Calculated properties

r2SCAN meta-GGA gives Nb₂S (space group P4/nmm) a shear modulus of elasticity of 50 GPa and a Young's modulus of 124 GPa.